DFT results

Formula	System	Theory	Remark	Result	experimental value
hexagonal NdGa2(10-12)/spinel zinc rhodium oxide (100) interface	-	r2SCAN+rVV10 with HSE06 band edges	this method failed a lab check: a barrier's change between two metals on one substrate; 4f levels left out	n-type Schottky barrier height 1.41 eV; p-type Schottky barrier height 1.53 eV	-
P63/mmc V2AlC(10-10) on F-43m ScPdSb(110)	-	r2SCAN+rVV10 with HSE06 band edges	this method failed a lab check: a barrier's change between two metals on one substrate	n-type Schottky barrier height 0.50 eV; p-type Schottky barrier height -0.10 eV	-
Be0.7B0.3O0.84N0.21 in contact with gallium nitride	-	r2SCAN with hybrid band edges	a learned potential made the glass; this method failed a lab check: barrier for electrons	electron injection barrier 3.631 eV	-
Ge-for-Si substitution at the C49-TiSi2(131)//Si(111) interface	1.3·10¹⁴ at./cm²	r2SCAN	an idealized interface; this method failed its lab check	electron Schottky barrier height 0.67 eV; SBH for holes 0.11 eV	-
HfSi on GaAs(110)	-	r2SCAN with HSE06 band edges	this method failed a lab check: a barrier's change between two contacts on one III–V crystal; this method failed a lab check: a barrier's change between two nitrides or other such compounds on Si or Ge	n-type Schottky barrier height 0.36 eV; p-type Schottky barrier height 0.87 eV	-
amorphous Be0.9Ba0.1O1 on 4H-SiC	-	r2SCAN with hybrid band edges	a learned potential made the glass; this method failed a lab check: barrier for electrons	electron injection barrier 1.631 eV	-
CoSn2 on ZnO(000-1)	-	r2SCAN with HSE06 band edges	this method failed its lab check	n-type Schottky barrier height 0.22 eV; p-type Schottky barrier height 2.28 eV	-
AuCu3 on Ga2AsP(110)	-	r2SCAN with HSE06 band edges	this method failed its lab check	n-type Schottky barrier height 1.16 eV; p-type Schottky barrier height 0.65 eV	-
tungsten/cadmium telluride (001) contact	-	r2SCAN with HSE06 band edges	this method failed a lab check: a barrier's change between two contacts on one III–V crystal; this method failed a lab check: a barrier's change between two nitrides or other such compounds on Si or Ge	n-type Schottky barrier height 0.70 eV; p-type Schottky barrier height 0.54 eV	W on CdTe: Schottky barrier for holes = 1.05 eV
Zr5Si3/SiGe(110) contact	-	r2SCAN with HSE06 band edges	-	n-type Schottky barrier height 0.62 eV; p-type Schottky barrier height 0.42 eV	-
Rh(001) on Y2Si2O7(110) (thortveitite structure)	-	r2SCAN+rVV10 with HSE06 band edges	-	n-type Schottky barrier height 2.86 eV	-
titanium diantimonide/gallium antimonide (100) contact	-	r2SCAN with HSE06 band edges	this method failed its lab check	n-type Schottky barrier height 0.46 eV; p-type Schottky barrier height 0.08 eV	-
La0.7Ta0.3O1.8 in contact with 4H-SiC	-	r2SCAN with hybrid band edges	a learned potential made the glass; this method failed a lab check: barrier for electrons	electron injection barrier 0.429 eV	-
bcc chromium(100)/tetragonal Ag2BaGeS4(001) interface	-	r2SCAN+rVV10 with HSE06 band edges	this method failed a lab check: a barrier's change between two metals on one substrate	n-type Schottky barrier height 1.47 eV; p-type Schottky barrier height 0.16 eV	-
Sb substituting for Si at the type-A CoSi2(111)/Si(111) interface	1.95·10¹⁴ at./cm²	r2SCAN	an idealized interface; this method failed its lab check	electron Schottky barrier height 0.14 eV; SBH for holes 0.63 eV	-
RhSn2/zinc selenide (001) contact	-	r2SCAN with HSE06 band edges	this method failed its lab check	n-type Schottky barrier height 1.13 eV; p-type Schottky barrier height 1.16 eV	-
tetragonal NbPd3(101)/hexagonal gallium(II) sulfide (0001) interface	-	r2SCAN+rVV10 with HSE06 band edges	this method failed a lab check: a barrier's change between two metals on one substrate	n-type Schottky barrier height 1.17 eV; p-type Schottky barrier height 1.11 eV	-
P63/mmc NiAs(10-10) on Pnma CaMnO3(100)	-	r2SCAN+rVV10 with HSE06 band edges	this method failed a lab check: a barrier's change between two metals on one substrate	n-type Schottky barrier height -0.28 eV; p-type Schottky barrier height 2.19 eV	-
hexagonal Ta2AlC(0001)/cubic silver hexafluoroantimonate (110) interface	-	r2SCAN+rVV10 with HSE06 band edges	this method failed a lab check: a barrier's change between two metals on one substrate	n-type Schottky barrier height 0.36 eV; p-type Schottky barrier height 2.97 eV	-
Ni3Sn4/diamond(111) contact	-	r2SCAN with HSE06 band edges	this method failed its lab check	n-type Schottky barrier height 4.14 eV; p-type Schottky barrier height 1.16 eV	-
tantalum disilicide/InAlP2(001) contact	-	r2SCAN with HSE06 band edges	this method failed a lab check: a barrier's change between two contacts on one III–V crystal; this method failed a lab check: a barrier's change between two nitrides or other such compounds on Si or Ge	n-type Schottky barrier height 1.01 eV; p-type Schottky barrier height 1.22 eV	-
Fm-3m ThP(100) on P63/mmc Li3As(10-11)	-	r2SCAN+rVV10 with HSE06 band edges	this method failed a lab check: a barrier's change between two metals on one substrate	n-type Schottky barrier height -0.15 eV; p-type Schottky barrier height 1.23 eV	-
amorphous Hf0.5Sr0.5O1.29N0.14 on GaN	-	r2SCAN with hybrid band edges	a learned potential made the glass; this method failed a lab check: barrier for electrons	electron injection barrier 1.959 eV	-
TiAl2 on 4H-SiC(000-1)	-	r2SCAN with HSE06 band edges	this method failed its lab check	n-type Schottky barrier height 1.78 eV; p-type Schottky barrier height 1.36 eV	-
ZrGe2 on InAlAs2(001)	-	r2SCAN with HSE06 band edges	this method failed a lab check: a barrier's change between two contacts on one III–V crystal; this method failed a lab check: a barrier's change between two nitrides or other such compounds on Si or Ge	n-type Schottky barrier height 0.75 eV; p-type Schottky barrier height 0.61 eV	-
tantalum carbide/Ga2AsP(110) contact	-	r2SCAN with HSE06 band edges	this method failed a lab check: a barrier's change between two contacts on one III–V crystal; this method failed a lab check: a barrier's change between two nitrides or other such compounds on Si or Ge	n-type Schottky barrier height 0.69 eV; p-type Schottky barrier height 1.12 eV	-
rhombohedral bismuth(01-12)/cubic cesium fluoride (100) interface	-	r2SCAN+rVV10 with HSE06 band edges	this method failed a lab check: a barrier's change between two metals on one substrate	n-type Schottky barrier height 4.11 eV; p-type Schottky barrier height 3.23 eV	-
hexagonal tantalum diboride (10-11)/orthorhombic tetraindium tritelluride (010) interface	-	r2SCAN+rVV10 with HSE06 band edges	this method failed a lab check: a barrier's change between two metals on one substrate	n-type Schottky barrier height 0.40 eV; p-type Schottky barrier height 0.07 eV	-
amorphous B0.7Nb0.3O1.8 on 4H-SiC	-	r2SCAN with hybrid band edges	a learned potential made the glass; this method failed a lab check: barrier for electrons	electron injection barrier 0.857 eV	-
amorphous Nb0.6Si0.4O2.3 on Ge	-	r2SCAN with hybrid band edges	a learned potential made the glass; this method failed its lab check	electron injection barrier 1.628 eV; hole injection barrier 3.892 eV	-
Pm-3m MgAg(100) on P42/nmc ZrO2(001)	-	r2SCAN+rVV10 with HSE06 band edges	this method failed a lab check: a barrier's change between two metals on one substrate	n-type Schottky barrier height 0.63 eV; p-type Schottky barrier height 5.07 eV	-
Sb on In2AsP(001)	-	r2SCAN with HSE06 band edges	this method failed a lab check: a barrier's change between two contacts on one III–V crystal; this method failed a lab check: a barrier's change between two nitrides or other such compounds on Si or Ge	n-type Schottky barrier height 0.15 eV; p-type Schottky barrier height 0.60 eV	-